Computed values

## fluorinated (-111)-oriented slab of monoclinic HfO2 with 18.3 × 10¹⁴ fluorine atoms per cm², ligand transfer F* + SiCl(CH3)3 → Cl* + SiF(CH3)3, which hands Cl to a top Hf atom (originally bonded to 5 F and 3 O), periodic surface cell, 1.31 nm² in area
r2SCAN+rVV10 results
remark: not checked against measurements; a surface atom is also pulled from its site; the starting site has a lower form; the surface is metastable, as it has a lower form
reaction energy to the adsorbed products, referenced to the separated reactants, excluding desorption: 0.19 eV

## low-cristobalite SiO2(101) with 4.9 single silanol groups per square nanometre, reaction O-AlMe2* + O3 → O-AlMe(OOOMe)* (oxidant's insertion; following O-H* + AlMe3 → O-AlMe2* + CH4; the grafted Al is bonded to one O and one OH of the surface), slab model with a 1.63 nm² lateral cell
ωB97M-V//r2SCAN+rVV10 results
remark: not checked against measurements; a barrierless path may exist; a lower path may exist; one determinant describes ozone poorly
TS energy vs. separated reactants: -0.60 eV
energy barrier of the reverse step: 2.86 eV